Computed values

Calculations on an O atom (bonded to 2 In and 2 Ga; 3.87 Å from the defect) at interstitial H (charge +1; as a hydroxyl; nearest metals Ga at 2.4 Å, In at 2.5 Å, In at 2.8 Å, In at 2.9 Å and In at 3.0 Å) in amorphous In-Ga-Zn oxide (In:Ga:Zn = 3:2:1) with HSE06 on r²SCAN geometries (remark: such values missed their lab check; a learned potential made the glass; the sign means little, as η is near 1) yield a quadrupole coupling C_Q of ¹⁷O of -3.38 MHz.
With r2SCAN, we obtain for an O atom (bonded to 1 Ga and 3 Zn; 3.77 Å from the defect) at interstitial H (charge +1; as a hydroxyl; nearest metals Ga at 2.4 Å, Ga at 2.5 Å, Zn at 2.8 Å, In at 3.4 Å and Zn at 3.5 Å) in amorphous multicomponent oxide with In, Ga and Zn cations in a mole ratio of 1:3:6 (remark: such values missed their lab check; a learned potential made the glass) a quadrupole coupling C_Q of ¹⁷O of 2.71 MHz and a field-gradient asymmetry η of 0.85.